First-principles data

AgPdMgNaSb2 in Pmm2
functional: r2SCAN+rVV10
atomic volume: 22.1 Å3/atom

magnesium bismuthate (Bi2MgO6) in P321
functional: r2SCAN
atomic volume: 12.8 Å3/atom

Hf2Ac2O5S2 in I4/mmm
functional: r2SCAN
atomic volume: 18.7 Å3/atom

MoTaO4 in Cmmm
functional: r2SCAN+U
atomic volume: 12.0 Å3/atom

BaCaYInTe4 in P2/m
functional: r2SCAN
atomic volume: 36.2 Å3/atom

VGe in Cmcm, NSP calculation
functional: r2SCAN
atomic volume: 16.1 Å3/atom

MgK4P14 in C2/c, NSP calculation
functional: r2SCAN
atomic volume: 27.3 Å3/atom

SnONH in C2/m
functional: HSE06+D3
atomic volume: 11.0 Å3/atom

Sc6ZrN7 in I4/mmm
functional: r2SCAN
atomic volume: 11.5 Å3/atom

Cu2ZnSiSe4 in I-42m
functional: r2SCAN
atomic volume: 21.1 Å3/atom

half-Heusler ZrFeTe
functional: r2SCAN+rVV10
atomic volume: 18.3 Å3/atom

Ge2Nb2N5 in P-3m1
functional: r2SCAN
atomic volume: 11.6 Å3/atom